Calculated properties

Li substituting for Cu in CuAu-ordered CuInS2 in P-4m2 (1 in 8) was studied in HSE06 (remark: doubtful: it includes the strain energy of another functional's geometry), where its ΔE_sub equals -1.72 eV. Within optB88-vdW, a silver dopant on a platinum site (AgPt) (next to 12 Pt) in cubic MgPt7 in Fm-3m (1 in 28) (remark: doubtful: it includes the strain energy of another functional's geometry) is found to have a ΔE_sub of 0.55 eV. Zn substituting for Cd (site 2 of 6) in CdO in P3m1 (1 in 24) was studied in SevenNet-l3i5 (machine-learned potential), where its ΔE_sub equals -0.68 eV. Within optB86b-vdW, a tungsten dopant on a vanadium site (W_V) in orthorhombic VCr2AlB4 in Pmmm (1 in 4) (remark: doubtful: it includes the strain energy of another functional's geometry) is found to have a ΔE_sub of 1.47 eV.